Calculated properties

crystal	symmetry	theory	largest atomic moment [μB]	magnetisation [T]	size of the spin polarisation at Fermi level [%]	lead of parallel spins over the best other order [meV per magnetic atom]
Co2YKO6	P4/mmm, #123	r2SCAN	1.85	0.53	41	52